DFT results

Formula & Symmetry & Functional & Remark & Result \\
\hline
CoRhAs & Pnma & r2SCAN & - & K_0 203 GPa \\
Mn(BH4)2 & I41/acd & r2SCAN & - & maximum sphere-projected spin moment 3.95 μ_B; mean spin splitting ⟨ΔE_s⟩ of the filled bands (topmost 1 eV) 0.012 eV; avg. spin splitting (CBM to CBM + 1 eV) 0.011 eV; stabilization energy of the best altermagnetic state over the best competing magnetic state 0.2 meV per magnetic atom \\
C14H15ClO2 & P21 & HSE06 & - & calculated minimum direct energy gap 4.91 eV; calculated band gap with SOC 4.91 eV \\
BaSrPdAu & Amm2 & r2SCAN & - & electronic density of states N(E_F) with SO coupling 0.43 per eV per atom \\
Pt6Cu5Sn & Immm & r2SCAN & - & imaginary dielectric function ε_2 (interband only) at 3 eV 13; imaginary dielectric function ε_2 (interband only) at 5 eV 5.8 \\
MnB4 & Immm & r2SCAN & - & ρλ along the worst axis 90.6 ×10⁻¹⁶ Ω m² \\
CsVCl3 & P63/mmc & r2SCAN+U+rVV10 & - & VB1–VB2 splitting in the spin channel of the VBM 0.00 eV \\
V8Sn & I4/mmm & r2SCAN & - & ΔH_f -0.03 eV per atom \\
Y6PdAl & I4/mmm & r2SCAN & - & yttrium 4d density of states at the Fermi energy per eV per yttrium atom 0.74; palladium 4d density of states at the Fermi energy per eV per palladium atom 0.32; aluminum 3p density of states at the Fermi energy per eV per aluminum atom 0.40 \\
NpF5 & C2/c & r2SCAN+rVV10 & - & magnetisation μ_0M 0.25 T \\
LiMgInMo3O12 & P-1 & r2SCAN & - & K_0 66 GPa \\
K17Fe5O16 & Cm & r2SCAN+U & - & average Bader charge of K 0.81 e; average Bader charge of Fe 1.68 e; average Bader charge of O -1.39 e \\
YV6Ge6 & P6/mmm & r2SCAN & - & cell volume per atom 15.3 Å^3/atom \\
LaAsTe & Pnma & r2SCAN+rVV10 & - & G-modulus 38.7 GPa; Young's modulus (Y) 96.6 GPa; Poisson's ratio 0.25; theoretical density 6.64 g/cm^3; hydrostatic bulk modulus 63.6 GPa; A^U 0.33 \\
Ac2SiBr2 & P-3m1 & r2SCAN+rVV10 & - & G-modulus 15.7 GPa; Young's modulus (Y) 39.2 GPa; Poisson's ratio 0.25; theoretical density 5.91 g/cm^3; hydrostatic bulk modulus 21.5 GPa; A^U 1.6 \\
Ba2Pb & Pnma & r2SCAN & - & cell volume per atom 45.3 Å^3/atom \\
InGeMoO6 & P42nm & r2SCAN+U & - & basal-plane hole effective mass 2.7 m_0; hole mass parallel to the c-axis 3.3 m_0 \\
Ce(IO3)4 & P42/n & r2SCAN+rVV10 & - & Ce 5d orbital occupancy per atom 1.3; centroid of the occupied Ce 5d PDOS (E_VBM = 0) -3.55 eV; Ce 4f orbital occupancy per atom 0.8; centroid of the occupied Ce 4f PDOS (E_VBM = 0) -1.30 eV; I 5p orbital occupancy per atom 2.2; centroid of the occupied I 5p PDOS (E_VBM = 0) -4.80 eV \\
ZrCoIrIn & F-43m & r2SCAN & - & zirconium 4d density of states at the Fermi energy per eV per zirconium atom 0.36; cobalt 3d density of states at the Fermi energy per eV per cobalt atom 0.25; iridium 5d density of states at the Fermi energy per eV per iridium atom 0.27; indium 5s density of states at the Fermi energy per eV per indium atom 0.022; indium 5p density of states at the Fermi energy per eV per indium atom 0.21 \\
Y2Mg & Cmcm & r2SCAN & - & CIE L* 80; CIE 1976 a* coordinate -1; yellowness (b*) 0.00; CIELAB chroma 1 \\
TaSb3S8 & R-3m & r2SCAN+rVV10 & - & absorption cross section per unit volume of a small sphere in water from 400 to 700 nm 7.8 μm²/μm³; absorption cross section per unit volume of a small sphere in water from 700 to 1350 nm 11 μm²/μm³ \\
NaCuPtO4 & C2/m & r2SCAN+U & - & nearest-neighbour Cu–O distance 1.87 angstrom; nearest-neighbour Pt–O distance 1.98 angstrom; nearest-neighbour Na–O distance 2.17 angstrom \\
K2MgPu3O12 & P-1 & r2SCAN & - & cell volume per atom 17.2 Å^3/atom \\
Dy2Cu(SO4)2(TeO3)2 & P-1 & HSE06 & 4f levels left out & calculated minimum direct energy gap 4.36 eV; calculated band gap with SOC 4.33 eV \\
BaCaNiF7 & P21/c & r2SCAN+U & - & average Bader charge of Ba 1.76 e; average Bader charge of Ca 1.69 e; average Bader charge of Ni 1.87 e; average Bader charge of F -0.76 e \\
CuPdSnS4 & Imma & r2SCAN & - & electronic density of states N(E_F) with SO coupling 0.27 per eV per atom \\
ZrCu4Al2 & P21/m & r2SCAN & - & CIE L* 78; CIE 1976 a* coordinate 1; yellowness (b*) 3; CIELAB chroma 3 \\
CrO3 & Pmc21 & r2SCAN+rVV10 & - & nearest-neighbour Cr–O distance 1.57 angstrom \\
FeRh4IrPt2 & P2/m & r2SCAN & - & Fe 3d orbital occupancy per atom 6.4; centroid of the occupied Fe 3d PDOS (E_F = 0) -3.69 eV; Rh 4d orbital occupancy per atom 8.2; centroid of the occupied Rh 4d PDOS (E_F = 0) -2.94 eV; Ir 5d orbital occupancy per atom 7.9; centroid of the occupied Ir 5d PDOS (E_F = 0) -3.63 eV \\
Cs2Mo3O9(TeO3) & P63 & r2SCAN shifted to the HSE06 gap & - & n_⊥c (λ = 589 nm) 2.19; index of refraction for c-polarized light (589 nm) 2.18 \\
Sr2ZnPtO6 & I4/m & r2SCAN & - & mean atomic spin moment of platinum including its induced spin density 1.99 μ_B \\
ordered Hf0.5Ti0.5Ta0.5Nb0.5 & P4mm & r2SCAN & - & calculated band gap E_g 0.00 eV \\